Simulation summary

r2SCAN meta-GGA predicts that Li$_3$Al$_2$H$_{12}$B in P1 has a high-frequency dielectric constant ε$_∞$ (r2SCAN) of 2.38.

r2SCAN meta-GGA predicts that AlZnPSe in Pmc2$_1$ has a high-frequency dielectric constant ε$_∞$ (r2SCAN) of 6.74.

r2SCAN meta-GGA predicts that cubic ZrMgF$_6$ has a high-frequency dielectric constant ε$_∞$ (r2SCAN) of 1.96.

r2SCAN meta-GGA predicts that K2LiInF6 in Fm-3m has a high-frequency dielectric constant ε$_∞$ (r2SCAN) of 2.09.

r2SCAN meta-GGA gives BiSbS$_2$Cl$_2$ in Pmc2$_1$ a high-frequency dielectric constant ε$_∞$ (r2SCAN) of 6.85.

r2SCAN meta-GGA predicts that potassium selenide (K$_5$Se$_3$) in I4/m has a high-frequency dielectric constant ε$_∞$ (r2SCAN) of 3.62.

r2SCAN meta-GGA gives strontium silver zirconium sulfide (Sr$_2$Ag$_2$ZrS$_5$) in C2/m a high-frequency dielectric constant ε$_∞$ (r2SCAN) of 7.13.

r2SCAN meta-GGA predicts that CsAsF$_6$ in F$\bar{4}$3m has a high-frequency dielectric constant ε$_∞$ (r2SCAN) of 1.63.

r2SCAN meta-GGA predicts that Ti$_2$Lu$_2$O$_5$Se$_2$ in I4/mmm has a high-frequency dielectric constant ε$_∞$ (r2SCAN) of 6.94.

r2SCAN meta-GGA gives sodium gold fluoride (NaAuF$_2$) in R$\bar{3}$m a high-frequency dielectric constant ε$_∞$ (r2SCAN) of 3.85.

r2SCAN meta-GGA gives CaMgF4 in I41/a a high-frequency dielectric constant ε$_∞$ (r2SCAN) of 2.08.

r2SCAN meta-GGA gives potassium sodium hydride (KNa$_3$H$_4$) in Pm$\bar{3}$m a high-frequency dielectric constant ε$_∞$ (r2SCAN) of 2.83.

r2SCAN meta-GGA predicts that lithium cadmium aluminum sulfide (LiCd$_2$AlS$_4$) in I$\bar{4}$ has a high-frequency dielectric constant ε$_∞$ (r2SCAN) of 4.70.

r2SCAN meta-GGA predicts that BaLu2S4 in Cmcm has a high-frequency dielectric constant ε$_∞$ (r2SCAN) of 5.75.

r2SCAN meta-GGA predicts that CdCsBrCl$_2$ in P4/mmm has a high-frequency dielectric constant ε$_∞$ (r2SCAN) of 3.37.

r2SCAN meta-GGA gives LiGeCl3 in P63 a high-frequency dielectric constant ε$_∞$ (r2SCAN) of 3.78.

r2SCAN meta-GGA gives lithium protactinium selenide (Li$_3$PaSe$_4$) in P2/c a high-frequency dielectric constant ε$_∞$ (r2SCAN) of 6.85.

r2SCAN meta-GGA predicts that CsAu3S2 in Cmcm has a high-frequency dielectric constant ε$_∞$ (r2SCAN) of 5.17.

r2SCAN meta-GGA gives PbBi2S4 in Pnma a high-frequency dielectric constant ε$_∞$ (r2SCAN) of 13.31.

r2SCAN meta-GGA gives BeCN$_2$ in I$\bar{4}$m2 a high-frequency dielectric constant ε$_∞$ (r2SCAN) of 3.49.

r2SCAN meta-GGA gives Cu2MoSe4 in I-42m a high-frequency dielectric constant ε$_∞$ (r2SCAN) of 8.24.

r2SCAN meta-GGA predicts that Al$_2$ZnSb$_2$Te in Imm2 has a high-frequency dielectric constant ε$_∞$ (r2SCAN) of 9.48.

r2SCAN meta-GGA gives Cs$_2$SiP$_2$ in Ibam a high-frequency dielectric constant ε$_∞$ (r2SCAN) of 5.10.

r2SCAN meta-GGA gives radium barium silver phosphide (Ra$_2$BaAg$_3$P$_3$) in P$\bar{6}$2m a high-frequency dielectric constant ε$_∞$ (r2SCAN) of 11.13.

r2SCAN meta-GGA predicts that barium calcium bromide (BaCa$_2$Br$_6$) in P$\bar{3}$1m has a high-frequency dielectric constant ε$_∞$ (r2SCAN) of 2.93.

r2SCAN meta-GGA predicts that cubic perovskite CaCsF$_3$ in Pm$\bar{3}$m has a high-frequency dielectric constant ε$_∞$ (r2SCAN) of 2.27.

r2SCAN meta-GGA predicts that potassium tantalum fluoride (KTaF$_6$) in Cmme has a high-frequency dielectric constant ε$_∞$ (r2SCAN) of 2.23.

r2SCAN meta-GGA predicts that potassium platinum sulfide (KPt$_2$S$_3$) in R$\bar{3}$m has a high-frequency dielectric constant ε$_∞$ (r2SCAN) of 7.69.

Experiment gives ZnSe (F-43m) an electronic permittivity of 5.9 (cubic). r2SCAN meta-GGA predicts that zinc selenide (ZnSe) has a high-frequency dielectric constant ε$_∞$ (r2SCAN) of 6.41.

r2SCAN meta-GGA predicts that La2SiO4(CN2) in P21/c has a high-frequency dielectric constant ε$_∞$ (r2SCAN) of 3.88.

r2SCAN meta-GGA gives Ag$_6$Si$_2$O$_7$ in P2/c a high-frequency dielectric constant ε$_∞$ (r2SCAN) of 5.26.

r2SCAN meta-GGA gives Ba$_2$MgB$_2$O$_6$ in R$\bar{3}$m a high-frequency dielectric constant ε$_∞$ (r2SCAN) of 3.27.